## SrCdNBr in R-3m
WC results
remark: doubtful: it includes the strain energy of another functional's geometry
formation energy: -0.78 eV/atom